First-principles data

1. AgBSe2, neutral silver antisite on the selenium site (3-fold site) in a sheet, 32-site supercell: LDA (remark: doubtful) conduction band minimum below the vacuum level 4.3 eV
2. NaRuBi2O6(001) surface (P21/c, no. 14), film 8.0 angstroms in thickness: r²SCAN (remark: not the ground state) conduction band minimum below the vacuum level 3.9 eV
3. HfZrS4, neutral Zr vacancy in a sheet, 24-atom cell: r²SCAN+D3(BJ)-ATM conduction band minimum below the vacuum level 5.2 eV
4. Y2OS2(001) surface (P21/c, no. 14), film 6.7 angstroms in thickness: HSE conduction band minimum below the vacuum level 3.1 eV
5. In4GaPSb4(010) surface (Cm, no. 8), film 8.9 angstroms in thickness: r²SCAN+D3(BJ) conduction band minimum below the vacuum level 3.8 eV
6. HfZrS2Se2 (C2/m), sheet, 5 layers: r²SCAN+D3(BJ) conduction band minimum below the vacuum level 5.2 eV
7. SnSi2Ge3(110) surface (Cmc21, no. 36), 7.9 Å slab, dangling bonds saturated with H: HSE conduction band minimum below the vacuum level 3.0 eV
8. BaSrCdAs2(100) surface (Cmc21, no. 36), film 9.0 angstroms in thickness: TM conduction band minimum below the vacuum level 3.0 eV